Computed values

tetragonal Pd<sub>2</sub>Bi (I4/mmm) / r²SCAN+rVV10 / density 12.73 g/cm³ / energy above competing phases 27 meV/atom / cohesive energy 4.04 eV/atom / states at Fermi level 0.38 per eV per atom
trigonal NaCu<sub>2</sub>Te<sub>2</sub> (P-3m1) / DFT (LDA) / density 6.14 g/cm³ / energy above competing phases 13 meV/atom / states at Fermi level 0.49 per eV per atom
IrN2 (P21/c) / DFT-r2SCAN / density 13.31 g/cm³ / energy above competing phases 323 meV/atom / cohesive energy 5.26 eV/atom
double perovskite Sr<sub>2</sub>CaTeO<sub>6</sub> / DFT-r2SCAN / density 5.23 g/cm³ / energy above competing phases -39 meV/atom / cohesive energy 5.12 eV/atom